Simulation summary

A Ga atom (bonded to 4 O; 2.87 Å from the defect) at interstitial H (charge -1; as H on metal; nearest metals Ga at 1.6 Å, Zn at 2.2 Å, Zn at 2.8 Å, Ga at 2.9 Å and Ga at 3.0 Å) in amorphous ternary oxide containing gallium and zinc in a mole ratio of 5 to 1 was studied in LAK on r2SCAN geometries (remark: such values missed their lab check; a learned potential made the glass; usually not the lowest form at this charge), where its ⁷¹Ga QCC (C_Q) equals 25.0 MHz.